First-principles data

With TPSS, we obtain for AlCNi3 (space group Pm-3m) (on the lattice of MgCNi3) a magnetization M of 0.00 μB/atom.